* thermally driven ALD of CoSi2 by successive exposure of the mixed cobalt/silicon-terminated CoSi2(110) surface to Co(tmeda)Cl2, SiH4 and H2, doses: 10 Pa for 2 s then 100 Pa for 10 s then 100 Pa for 10 s, with 5 s purges, tmeda: tetramethylethylenediamine: a mean-field microkinetic model on rev-vdW-DF2 (worse than guessing on published processes) (remark: this model missed its lab check; growth from the precursor alone may be false; the model has no sink for the precursor's carbon, so any that stays limits growth; some by-products' volatility is assumed; saturation is unsure, as dense layers rebuild the surface; self-limited growth, with solid Si3N4 favoured; not yet steady) net number of Co atoms deposited per unit area per cycle at 100 °C 1.8 atoms/nm², net number of Si atoms deposited per unit area per cycle at 100 °C 3.6 atoms/nm², net number of Co atoms deposited per unit area per cycle at 200 °C 4.2 atoms/nm², net number of Si atoms deposited per unit area per cycle at 200 °C 8.5 atoms/nm²
* thermal ALD of CoSi on Co/Si-terminated CoSi(100) from Co(iPr-amd)2, then SiH4, doses: 10 Pa for 2 s then 100 Pa for 10 s, with 5 s purges, iPr-amd: N,N'-diisopropylacetamidinate: a mean-field microkinetic model on rev-vdW-DF2 (worse than guessing on published processes) (remark: this model missed its lab check; growth from the precursor alone may be false; the precursor already loosens a ligand as it lands; the model has no sink for the precursor's carbon, so any that stays limits growth; unlimited, CVD-like growth from an endless supply of gas, off the film's composition, with solid C favoured) net number of Co atoms deposited per unit area per cycle at 400 °C 0.68 atoms/nm², net number of Si atoms deposited per unit area per cycle at 400 °C 1.4 atoms/nm²